Computed values

compound	symmetry	theory	result
Hf4IrCu	P4/mmm, tetragonal	r²SCAN	number of electrons per f.u. not assigned to any atom 0.26
Mg2CuAg	P4/mmm, tetragonal	r²SCAN	number of electrons in occupied 3d states per Cu atom 9.9; band center ε_3d − EF of occupied Cu states -3.00 eV; number of electrons in occupied 4d states per Ag atom 9.9; band center ε_4d − EF of occupied Ag states -5.60 eV
La2Fe2Ga2C	C2/m, monoclinic	r²SCAN	net magnetization 0.00 Bohr magnetons per atom
ZrCrFe	C2/m	r²SCAN	net magnetization 0.60 Bohr magnetons per atom
BaTiF6	Fm-3m, cubic	r²SCAN	energy offset between the first and second valence bands 0.00 eV
Co2WGa	P4/mmm, tetragonal	r²SCAN	bare Drude plasma energy 4.61 eV; minimum Drude plasma frequency over polarization directions 3.96 eV; position of the lowest plasmon resonance 21.67 eV; αs (opaque sample) 43 %; visible light transmittance of a 10 nm film 23 %; width of the hyperbolic frequency range 0.00 eV
Ba3In2TeO9	Immm	HSE	computed band-gap energy 1.96 eV
MgGaMoO4	Imma, orthorhombic	r2SCAN+U	formation energy -2.37 eV per atom
BeGaF5	C2/c, monoclinic	r²SCAN	closest Be–F contact distance 1.55 Å; closest Ga–F contact distance 1.89 Å
MnIr5Ga4	P4/mmm	r²SCAN	average Bader charge of Mn 0.97 e; average Bader charge of Ir -0.90 e; average Bader charge of Ga 0.89 e
Ti2NiSb2	P6_3/mmc, hexagonal	r²SCAN	net magnetization 0.00 Bohr magnetons per atom
Sc2AgSi3	Fmmm, orthorhombic	r²SCAN	average volume per atom 17.6 Å³/atom
CsAgTeF6	P1, triclinic	r²SCAN	number of electrons in occupied 5p states per Te atom 1.5; centroid of the occupied Te 5p PDOS (E_VBM = 0) -5.72 eV; number of electrons in occupied 2p states per F atom 5.6; centroid of the occupied F 2p PDOS (E_VBM = 0) -3.87 eV
Ac3Ga5SnO14	P321, trigonal	r²SCAN	main component Vzz of the EFG tensor at Ac 22.5 ×10²¹ V/m²; η of the EFG at Ac 0.31; main component Vzz of the EFG tensor at Sn -4.07 ×10²¹ V/m²; η of the EFG at Sn 0.00
C17H14N2O	P-1, triclinic	r2SCAN+rVV10	number of electrons in occupied 2p states per C atom 2.8; centroid of the occupied C 2p PDOS (E_VBM = 0) -5.10 eV; number of electrons in occupied 1s states per H atom 0.7; centroid of the occupied H 1s PDOS (E_VBM = 0) -5.76 eV; number of electrons in occupied 2p states per O atom 4.2; centroid of the occupied O 2p PDOS (E_VBM = 0) -4.70 eV
La2Sb	I4/mmm, tetragonal	r2SCAN+rVV10	bare Drude plasma energy 3.06 eV; minimum Drude plasma frequency over polarization directions 1.72 eV; position of the lowest plasmon resonance 11.73 eV; αs (opaque sample) 51 %; visible light transmittance of a 10 nm film 36 %; width of the hyperbolic frequency range 0.00 eV
Li4CoO4	P-1, triclinic	r2SCAN+U	main component Vzz of the EFG tensor at Co -5.51 ×10²¹ V/m²; η of the EFG at Co 0.36; Co quadrupolar coupling magnitude 55.9 MHz; highest nuclear quadrupole resonance frequency of cobalt 11.8 MHz
Ho3NSe3	C2/c, monoclinic	r²SCAN	average Bader charge of Ho 1.92 e; average Bader charge of N -1.82 e; average Bader charge of Se -1.31 e
Ca2Au3Ga2	Cmcm, orthorhombic	r²SCAN	closest Au–Ga contact distance 2.58 Å; closest Ca–Au contact distance 3.07 Å
Sc2MoFe3	P6_3/mmc, hexagonal	r²SCAN	average Bader charge of Sc 1.46 e; average Bader charge of Mo -0.76 e; average Bader charge of Fe -0.72 e
Sr3Rh2Au2Ge4	Immm, orthorhombic	r²SCAN	computed band-gap energy 0.00 eV
BiRhTeO6	P-31c, trigonal	HSE	computed direct gap Eg^dir 2.71 eV; computed band-gap energy (incl. SOC) 2.36 eV; computed minimum direct band gap with spin-orbit coupling 2.46 eV
RbVBr3	P6_3cm, hexagonal	r2SCAN+U+rVV10	TMF 383 K; Curie–Weiss temperature -402 K
Cs2CaCdAs2	P-4m2, tetragonal	r2SCAN+rVV10	computed band-gap energy 1.16 eV